Task: estimate the a mean-field microkinetic model on optB88-vdW//rev-vdW-DF2 (worse than guessing on published processes) result for the thermal ALD cycle Co(CH₂CHCH₂)(CO)₃ → purge → SiHCl₃ → purge → H₂ → purge for CoSi on the Co/Si-terminated (100) surface of CoSi (doses: 10 Pa for 2 s then 100 Pa for 10 s then 100 Pa for 10 s, with 5 s purges) (remark: this model missed its lab check; growth from the precursor alone may be false; the model has no sink for the precursor's carbon, so any that stays limits growth; some by-products' volatility is assumed; self-limited growth, off the film's composition).
Answer: net GPC (Co, 200 °C) 5.3 atoms/nm² and net GPC (Si, 200 °C) 0.95 atoms/nm²

Q: What does a mean-field microkinetic model on rev-vdW-DF2 (worse than guessing on published processes) give for thermal ALD of CoSi₂ on Si-terminated CoSi₂(111) using CoCl₂, SiHCl₃ and H₂ in sequence (doses: 10 Pa for 2 s then 100 Pa for 10 s then 100 Pa for 10 s, with 5 s purges) (remark: this model missed its lab check; growth from the precursor alone may be false; some by-products' volatility is assumed; saturation is unsure, as dense layers rebuild the surface; unlimited, CVD-like growth from an endless supply of gas, off the film's composition; the amount may depend on the film's assumed reach)?
A: The net GPC (Co, 400 °C) is 33 atoms/nm² and the net GPC (Si, 400 °C) is 33 atoms/nm².

Task: estimate the a mean-field microkinetic model on r²SCAN+rVV10//rev-vdW-DF2 (worse than guessing on published processes) result for plasma-free ALD of Co metal on Co(0001) by successive pulses of Co(CO)₃(NO), NH₃ and H₂ (doses: 10 Pa for 2 s then 100 Pa for 10 s then 100 Pa for 10 s, with 5 s purges) (remark: this model missed its lab check; the model has no sink for the precursor's carbon, so any that stays limits growth; unlimited, CVD-like growth from an endless supply of gas, with solid Co3O4 favoured).
Answer: net GPC (Co, 300 °C) 1600 atoms/nm² and net GPC (Co, 400 °C) 76000 atoms/nm²